r2SCAN ΔSCF on r2SCAN+rVV10 geometries run on clean (111) surface of copper, C atom (bonded to 3 H and N; one of 6 alike) of intact adsorbed P(NMe2)3, coverage 1.14 per nm² (remark: not checked against measurements) finished: initial-state part of the C 1s shift (relative to C bonded to 3 H and N in gaseous P(NMe2)3, after adding the adsorbate-free surface's work function) = 1.71 eV
r2SCAN ΔSCF on r2SCAN+rVV10 geometries run on TiO2(101) (anatase, clean surface), C atom (bonded to 2 O and C) of intact adsorbed acetic acid, coverage 0.86 per nm² (remark: not checked against measurements) finished: initial-state C 1s binding energy shift with respect to C bound to 2 O and another C in gaseous AcOH = 1.46 eV
r2SCAN ΔSCF on r2SCAN+rVV10 geometries run on bare cubic TaN(100), distorted, C atom (bonded to 3 H and C) of intact adsorbed BuSH, coverage 0.65 per nm² (remark: not checked against measurements; the thin slab distorts; the surface is metastable, as it has a lower form; the slab is probably too thin, so it may be 0.4 eV off) finished: initial-state part of the C 1s shift (relative to C bonded to 3 H and C in gaseous BuSH, after adding the adsorbate-free surface's work function) = 0.56 eV
r2SCAN ΔSCF on r2SCAN+rVV10 geometries run on clean (100)-oriented TiN surface, C atom (bonded to H, 2 C and Hf; one of 10 alike) of intact adsorbed HfCp2Cl2, coverage 0.86 per nm² (remark: not checked against measurements) finished: initial-state part of the C 1s shift (relative to C bonded to H, 2 C and Hf in gaseous HfCp2Cl2, after adding the adsorbate-free surface's work function) = -0.05 eV
r2SCAN ΔSCF on r2SCAN+rVV10 geometries run on clean (001) face of TiSi2 in the C54 structure, C atom (bonded to 2 H, N and C; one of 4 alike) of intact adsorbed Hf(NEtMe)4, coverage 0.64 per nm² (remark: not checked against measurements; the thin slab distorts; the surface is metastable, as it has a lower form) finished: initial-state part of the C 1s shift (relative to C bonded to 2 H, N and C in gaseous Hf(NEtMe)4, after adding the adsorbate-free surface's work function) = 0.86 eV
r2SCAN ΔSCF on r2SCAN+rVV10 geometries run on pristine monoclinic ZrO2(001), C atom (in C5H7O2; bonded to O and 2 C; one of 2 alike) of reacted acetylacetone (enol) (split into C5H7O2 (on Zr) and H (on O)), coverage 0.93 per nm² (remark: not checked against measurements; the surface is metastable, as it has a lower form; other products may be lower) finished: initial-state part of the C 1s shift (relative to C bonded to O and 2 C in gaseous Hacac, C-O 1.25 Å, C-C 1.43 to 1.50 Å) = 1.56 eV
r2SCAN ΔSCF on r2SCAN+rVV10 geometries run on OH-terminated amorphous InGaZnO4 (6.9 OH nm⁻²), C atom (in C3H9Si; bonded to 3 H and Si; one of 3 alike) of the adsorbed product of the step O-H* + SiMe3(NMe2) → O-SiMe3* + HNMe2, coverage 0.86 per nm² (remark: not checked against measurements; one small patch, and a learned potential made the glass; the surface is metastable, as it has a lower form; the product may have lower forms) finished: C 1s core-level shift in the initial-state approximation, referenced to C bonded to 3 H and Si in gaseous Me3SiNMe2 = 0.00 eV
r2SCAN ΔSCF on r2SCAN+rVV10 geometries run on hydroxylated hexagonal La2O3(0001), with 10.0 OH per nm², C atom (in C3H9Si; bonded to 3 H and Si; one of 3 alike) of reacted SiMe3Cl (split into C3H9Si (on O) and Cl (on La)), coverage 0.83 per nm² (remark: not checked against measurements; one of several forms of this termination; the surface is metastable, as it has a lower form; other products may be lower) finished: ΔEIS(C 1s) relative to C bonded to 3 H and Si in gaseous SiMe3Cl = -1.13 eV
r2SCAN ΔSCF on r2SCAN+rVV10 geometries run on Cl–Si(100)(2×1) with one Si–Cl bond per dimer atom, C atom (in C4H10AlO; bonded to 3 H and Al) of reacted AlMe2(OiPr) (split into C4H10AlClO (with Cl from the slab, with no bond to the surface) and CH3 (on Si)), coverage 0.85 per nm² (remark: not checked against measurements; other products may be lower) finished: initial-state part of the C 1s shift (relative to C bonded to 3 H and Al in gaseous AlMe2(OiPr)) = 0.50 eV
r2SCAN ΔSCF on r2SCAN+rVV10 geometries run on bare Co(0001), C atom (bonded to 3 H and Al) of intact adsorbed AlMe2Cl, coverage 1.19 per nm² (remark: not checked against measurements; partly dissociated, with a bond stretched by over 18%; at best metastable, as a reacted form is lower) finished: initial-state part of the C 1s shift (relative to C bonded to 3 H and Al in gaseous AlMe2Cl, after adding the adsorbate-free surface's work function) = 0.55 eV
r2SCAN ΔSCF on r2SCAN+rVV10 geometries run on clean (111)-oriented Cu2O surface, C atom (bonded to O and Mo; one of 4 alike) of intact adsorbed Mo(CO)6, coverage 0.81 per nm² (remark: not checked against measurements; another termination may be more stable; the surface is metastable, as it has a lower form; partly dissociated, with a bond stretched by over 18%; includes a rearrangement of the slab; a bond of the surface opens) finished: initial-state part of the C 1s shift (relative to C bonded to O and Mo in gaseous hexacarbonylmolybdenum) = 0.27 eV
r2SCAN ΔSCF on r2SCAN+rVV10 geometries run on clean (10-10)-oriented GaN surface, C atom (bonded to 3 F and C; one of 2 alike) of intact adsorbed hexafluoroacetylacetone (enol), coverage 1.01 per nm² (remark: not checked against measurements; at best metastable, as a reacted form is lower) finished: initial-state part of the C 1s shift (relative to C bonded to 3 F and C in gaseous Hhfac, a mean over 2 such atoms) = -0.63 eV
r2SCAN ΔSCF on r2SCAN+rVV10 geometries run on bare Si0.5Ge0.5(100), with buckled dimers (p(2×2)), C atom (in C8H13Pt; bonded to 3 C) of reacted Pt(MeCp)Me3 (split into C8H13Pt (on Ge and Si) and CH3 (on Si)), coverage 0.82 per nm² (remark: not checked against measurements; one random arrangement of the alloy; other products may be lower) finished: initial-state part of the C 1s shift (relative to C bonded to 3 C and Pt in gaseous Pt(MeCp)Me3) = 1.12 eV